First-principles data

* InGaZnO<sub>4</sub> (amorphous), O atom (bonded to 3 Ga and 1 Zn; 3.26 Å from the defect) at an O vacancy (charge 0; the missing O was bonded to 2 In, 1 Ga and 1 Zn; nearest metals In at 2.0 Å, In at 2.1 Å, Ga at 2.4 Å, Zn at 2.4 Å and In at 3.2 Å): r2SCAN (remark: not checked against measurements; a learned potential made the glass; with the core hole its sign may differ) ΔE<sub>B</sub>(O 1s, initial state) with respect to the pristine-film O average 0.34 eV, initial-state contribution to the O 1s binding energy shift, referenced to the same atom with no defect present 0.10 eV